Calculated properties

r2SCAN predicts that the (11-20) surface of ZnInF6 in R-3 (10.5 Å film) has a mean density of states in a window of roughly ±0.2 eV centred on E_F of 0.787 states/eV per atom.
HSE12s gives the Cu₂Pt(101̄0) surface in P3̄m1 (11.6 Å slab) a mean density of states in a window of roughly ±0.2 eV centred on E_F of 0.306 states/eV per atom.
HSE06 gives the (0001) surface of Cu3In2 in P-3m1 (10.8 Å film) (remark: doubtful) a mean density of states in a window of roughly ±0.2 eV centred on E_F of 0.337 states/eV per atom.
PBEsol gives the Y₆AsN₂S₂(110) surface in C2/m (15.9 Å slab) a mean density of states in a window of roughly ±0.2 eV centred on E_F of 0.476 states/eV per atom.
LDA gives a (110)-oriented film of Al₃Zn (around 8 Å thick, {100} surface in the parent cubic setting, substitutional In on the outermost Al sites) (remark: doubtful) a mean density of states in a window of roughly ±0.2 eV centred on E_F of 0.468 states/eV per atom.
HSE06 gives the (10-10) surface of TiMoSi in P-62m (5.9 Å film) a mean density of states in a window of roughly ±0.2 eV centred on E_F of 0.570 states/eV per atom.
r2SCAN predicts that the (110) surface of In3Ga2Te5 in I4/mmm (6.1 Å film) (remark: doubtful: the k-mesh, or the interpolation on it, may be too coarse) has a mean density of states in a window of roughly ±0.2 eV centred on E_F of 0.347 states/eV per atom.
HSEsol predicts that the Al₃Zn₂Y₃(110) surface in Cmcm (8.1 Å slab) has a mean density of states in a window of roughly ±0.2 eV centred on E_F of 0.549 states/eV per atom.
HSE06 gives the Co₄HfGe₆(001) surface in I4̄2m (12.8 Å slab) a mean density of states in a window of roughly ±0.2 eV centred on E_F of 0.291 states/eV per atom.
PBEsol predicts that a (110) film of YMnAu4 (about 8 Å thick, with Cu for the outermost Au) (remark: doubtful) has a mean density of states in a window of roughly ±0.2 eV centred on E_F of 0.588 states/eV per atom and a spin polarization around the Fermi energy of -8.31 %.
PBEsol gives the GaCu₂PdSc₄(101̄0) surface in R3̄m (5.3 Å slab) a mean density of states in a window of roughly ±0.2 eV centred on E_F of 0.927 states/eV per atom.
r2SCAN predicts that the NiCo₃Mn₄(100) surface in I4/mmm (4.0 Å slab) has a mean density of states in a window of roughly ±0.2 eV centred on E_F of 0.576 states/eV per atom and a largest single-site spin moment (m_max) of 3.721 Bohr magnetons.
r²SCAN+rVV10 gives the (11-20) surface of TiV2NiSi2 in R-3m (7.4 Å film) a mean density of states in a window of roughly ±0.2 eV centred on E_F of 0.880 states/eV per atom.
MVS gives the Pd₃V(0001) surface in P6₃/mmc (8.8 Å slab) a mean density of states in a window of roughly ±0.2 eV centred on E_F of 1.007 states/eV per atom, a spin polarization around the Fermi energy of 55.96 % and a largest single-site spin moment (m_max) of 2.023 Bohr magnetons.
PBEsol gives the AlIn₄Mg₅(110) surface in P4/mmm (8.9 Å slab) a mean density of states in a window of roughly ±0.2 eV centred on E_F of 0.457 states/eV per atom.
MS-PBEl gives the In₄AgY₅(101) surface in P4/mmm (10.5 Å slab) a mean density of states in a window of roughly ±0.2 eV centred on E_F of 0.912 states/eV per atom.
LDA gives the Cr₂Ti₂CN₃(112̄0) surface in R3̄m (5.9 Å slab) a mean density of states in a window of roughly ±0.2 eV centred on E_F of 0.687 states/eV per atom and a largest single-site spin moment (m_max) of 0.001 Bohr magnetons.
HSE06 predicts that Pt₂Co₅ in C2/m has a mean density of states in a window of roughly ±0.2 eV centred on E_F of 0.342 states/eV per atom, a spin polarization around the Fermi energy of -38.46 % and a largest single-site spin moment (m_max) of 2.153 Bohr magnetons.
AM05 predicts that the (100) surface of Ti2PdNi2 in P4/mbm (6.7 Å film) has a mean density of states in a window of roughly ±0.2 eV centred on E_F of 1.027 states/eV per atom.
LDA gives Ba2PdO3 in Immm a mean density of states in a window of roughly ±0.2 eV centred on E_F of 0.184 states/eV per atom.
v2-sregTM gives the (100) surface of ZrCd in P4/nmm (9.2 Å film) a mean density of states in a window of roughly ±0.2 eV centred on E_F of 1.026 states/eV per atom.
HSE06 predicts that a (100)-oriented film of MoV₃ (around 9 Å thick, {100} surface in the parent cubic setting, substitutional Ta on the outermost V sites) has a mean density of states in a window of roughly ±0.2 eV centred on E_F of 0.791 states/eV per atom.
SG4 gives the MoUC₂(001) surface in Pnma (16.5 Å slab) a mean density of states in a window of roughly ±0.2 eV centred on E_F of 1.065 states/eV per atom.
HSEsol predicts that the Ti₃Zr₂Ge₄(010) surface in P2₁/c (13.8 Å slab) has a mean density of states in a window of roughly ±0.2 eV centred on E_F of 0.494 states/eV per atom.
PBEsol predicts that the (10-10) surface of ScRuIn in P-62m (10.9 Å film) has a mean density of states in a window of roughly ±0.2 eV centred on E_F of 0.722 states/eV per atom.
r²SCAN+rVV10+SOC predicts that the (110) surface of Hf3ZrC4 in P4/mmm (11.6 Å film) has a mean density of states in a window of roughly ±0.2 eV centred on E_F of 0.156 states/eV per atom.
PBEsol predicts that the (11-20) surface of Ca4Se3 in R-3m (10.3 Å film) (remark: doubtful) has a mean density of states in a window of roughly ±0.2 eV centred on E_F of 0.374 states/eV per atom.
HSE06 predicts that a (110) film of Au2Al (about 10 Å thick, with Ag for the outermost Au) has a mean density of states in a window of roughly ±0.2 eV centred on E_F of 0.211 states/eV per atom.
PBEsol gives a (0001)-oriented film of Al (thickness ≈ 14 Å, In substituted for the outermost Al) (remark: doubtful) a mean density of states in a window of roughly ±0.2 eV centred on E_F of 0.472 states/eV per atom.
r²SCAN+SOC predicts that Zn₆Ir₂Mg in R3̄m has a mean density of states in a window of roughly ±0.2 eV centred on E_F of 0.275 states/eV per atom.
r²SCAN+SOC gives the SnZnCa(001) surface in Pnma (15.9 Å slab) a mean density of states in a window of roughly ±0.2 eV centred on E_F of 0.236 states/eV per atom.
vdW-DF3-opt2 gives the In₂NiCa(001) surface in Cmcm (15.0 Å slab) a mean density of states in a window of roughly ±0.2 eV centred on E_F of 0.620 states/eV per atom.